C4H7N8NaO3 in P-1, conduction electrons
functional: r2SCAN with spin–orbit coupling
highest power factor over relaxation time (300 K): 7.2 ×10¹⁰ W/(m K² s)
highest power factor over relaxation time (600 K): 9.7 ×10¹⁰ W/(m K² s)
highest power factor over relaxation time (900 K): 11 ×10¹⁰ W/(m K² s)